Calculations on a Zn atom (neighbours O at 1.90, 1.94, 1.99 and 2.33 Å; H at 1.81 Å; nearest metal Zn at 2.78 Å; 1.81 Å from the defect) at interstitial H (charge 0; as H on metal; nearest metals Zn at 1.8 Å, Zn at 2.1 Å, In at 2.6 Å, Zn at 2.8 Å and In at 3.1 Å) in melt-quenched amorphous InGaZnO4 (quench rate 3 K/ps) with DFT (r2SCAN) (remark: a learned potential made the glass; the structure isn't a minimum in HSE06; the isotropic part lacks core polarization; this form is never the stable one in HSE06) yield a ⁶⁷Zn isotropic hyperfine parameter A_iso of -37.4 MHz, a principal ⁶⁷Zn HFCC (smallest in magnitude) of -17.2 MHz, a ⁶⁷Zn hyperfine coupling Ayy (intermediate-magnitude principal value) of -46.4 MHz and a largest-magnitude ⁶⁷Zn A-tensor principal component of -48.6 MHz. With DFT (r2SCAN), we obtain for a Zn atom (neighbours O at 1.88, 1.94 and 2.21 Å; nearest metal Zn at 2.80 Å; 1.83 Å from the defect) at an O vacancy (charge +1; the missing O was bonded to 1 Ga and 2 Zn; nearest metals Ga at 1.8 Å, Zn at 1.8 Å, Zn at 1.8 Å, Zn at 3.1 Å and Zn at 3.4 Å) in amorphous ternary oxide containing gallium and zinc in a mole ratio of 1 to 5 (remark: not checked against measurements; a learned potential made the glass; the isotropic part lacks core polarization; this form is never the stable one in HSE06) a ⁶⁷Zn isotropic hyperfine parameter A_iso of 90.0 MHz, a principal ⁶⁷Zn HFCC (smallest in magnitude) of 82.0 MHz, a ⁶⁷Zn hyperfine coupling Ayy (intermediate-magnitude principal value) of 85.0 MHz and a largest-magnitude ⁶⁷Zn A-tensor principal component of 103 MHz.